DFT results

BaMg2Bi2 (I4/mmm), (101) surface, 13.2 Å film / HSE06 hybrid DFT / EA: 3.55 eV
Na<sub>3</sub>LaCl<sub>6</sub>(11-20) surface (R-3, rhombohedral), 3.5 Å slab / HISS / EA: 2.30 eV
SrAs(11-20) surface (P-6m2, hexagonal), 9.6 Å slab / r2SCAN meta-GGA / EA: 2.24 eV
Ga<sub>3</sub>NAsSb(100) surface (Imm2, orthorhombic), 5.6 Å slab / r2SCAN+SOC / EA: 4.66 eV
PtSSe, free-standing 2D crystal / DFT (PBEsol) (remark: doubtful) / EA: 4.79 eV
NaAg2Cl3 (I4/mmm), (100) surface, 9.7 Å film / r2SCAN meta-GGA / EA: 3.48 eV
Mg<sub>3</sub>BN<sub>3</sub>(110) surface (P4/mmm, tetragonal), 8.7 Å slab / mTASK / EA: 0.89 eV
Pt3TeS4Se, sheet / DFT-LDA (remark: doubtful) / EA: 4.26 eV